Task: estimate the MS-B86bl result for As2Se3 in C2/m (at 4.5 GPa).
Answer: computed smallest direct gap 0.624 eV
As measured, As2Se3 (phase not stated) at ambient pressure has a smallest direct gap of 2.0 eV (single crystal, 300 K, optical absorption).

Q: What does WC give for Ag₂PdF₃Br in Amm2 (in the K₂PdF₃Br lattice)?
A: The computed smallest direct gap is 0.758 eV.